Ge3Si in P-4m2
functional: DFT (PBEsol)
a-axis lattice constant: 3.975 Å
c lattice constant: 5.614 Å
crystal density: 4.604 g/cm3
average nearest-neighbour interatomic distance: 2.424 Å
minimum first-shell distance around Ge: 2.415 Å
maximum first-shell Ge–neighbour separation r$_{max}$: 2.452 Å

Mn$_3$Ta$_2$O$_8$ in C2/c, monoclinic
functional: PBE+U
a-axis lattice constant: 9.233 Å
lattice parameter b: 8.651 Å
c lattice constant: 9.688 Å
conventional-cell β: 114.4 deg

Ba2EuInP3 in Pnma
functional: PBE+U
a-axis lattice constant: 14.02 Å
lattice parameter b: 4.399 Å
c lattice constant: 13.93 Å

Na2PF in P-6m2, at 5 GPa
functional: DFT (PBEsol)
a-axis lattice constant: 3.879 Å
c lattice constant: 10.34 Å
crystal density: 2.364 g/cm3
average nearest-neighbour interatomic distance: 2.396 Å
mean first-shell distance ⟨R⟩ for the P site: 2.092 Å